In2BN2P (Imm2) | LAK (remark: doubtful: it includes the strain energy of another functional's geometry) | formation energy: -0.23 eV/atom
Pb2MgS2Se (I4/mmm) | r2SCAN | formation energy: -0.92 eV/atom
CdHg4Te5 (Imm2) | PBEsol | formation energy: -0.19 eV/atom
TiSe2Br2 (C2/m) | vdW-DF-C09 | formation energy: -1.25 eV/atom
Mg4SnC2Sb (P-6m2) | LDA | formation energy: 0.32 eV/atom
In3AlN2Sb2 (Cm) | PBEsol | formation energy: 0.12 eV/atom
Te3SeO8 (Ama2) | MACE-MPA-0+D3(BJ) (machine-learned potential) | formation energy: -1.13 eV/atom
Li4CaBi2 (R-3m) | PBEsol | formation energy: -0.67 eV/atom
Hf2TiN (Immm) | r2SCAN | formation energy: -1.03 eV/atom
Mg2SnGeAs4 (I-4) | WC | formation energy: -0.25 eV/atom
Tl2HfBr2I4 (C2/m) | PET-OMat-S (machine-learned potential) | formation energy: -1.09 eV/atom
Sn2Si3Ge5 (R3m) | PBEsol | formation energy: 0.08 eV/atom
BaSrAl4O8 (P1) | MACE-MPA-0 (machine-learned potential) | formation energy: -3.20 eV/atom
Sn2ZrS4Se2 (P3m1) | rVV10 | formation energy: -0.80 eV/atom
CsRbLi2Hg2Te4 (Cmm2) | AM05 | formation energy: -0.80 eV/atom
Ta2Fe2Ir3Rh (Fmmm) | MACE-MPA-0 (machine-learned potential) | formation energy: -0.47 eV/atom